Task: estimate the DFT (r2SCAN) result for the (210) facet of MnPd₂ (Pnma) (slab: large).
Answer: adsorption energy of CO by r2SCAN -1.42 eV

Task: estimate the DFT (r2SCAN) result for RbMn4S8 (R-3m).
Answer: bulk modulus 25 GPa

Task: estimate the DFT (r2SCAN) result for HfZn₄ (I4/m).
Answer: density 9.31 g/cm³, energy above competing phases 175 meV/atom, cohesive energy 2.49 eV/atom and states at Fermi level 0.55 per eV per atom

Q: What does DFT (r2SCAN) give for the (100) facet of Fe₈Al (I4/mmm)?
A: The surface energy is 2.3 J/m2.

Task: estimate the DFT (r2SCAN) result for ZnAu₂F₈ (P2₁/c).
Answer: elongation of the equilibrium shape 1.01, flatness of the equilibrium shape 1.62, share of the equilibrium shape on its main form of face 34 %, mean surface energy of the equilibrium shape 0.316 J/m², formation energy of a 5 nm particle -1.545 eV per atom and sphericity of the equilibrium shape 0.89

Task: estimate the r2SCAN+DMFT at 600 K with a fixed double counting result for Nb₂Co₃Ga (P6₃/mmc) (double counting: fixed, kelvin: 600).
Answer: magnetic ions' share of the states at the poorer edge of the gap by DMFT, taken as 0 if there is no gap or a wide band sets it 0.00 %

Q: What does the study of doping limits (r2SCAN+rVV10, against HSE06's band edges) give for CuZn₂InSe₄ (I4̄)?
A: The p-type doping limit above the valence-band top is 0.28 eV, the n-type doping limit below the conduction-band bottom is 0.22 eV and the lower doping limit is 0.22 eV.

Q: What does the study of adsorption in HSE06+D4 (starting from r2SCAN's structures) give for the (023) facet of Y₃Mg₂Pd₃ (Cmcm)?
A: The adsorption energy of CH3 by HSE06+D4 is -0.02 eV.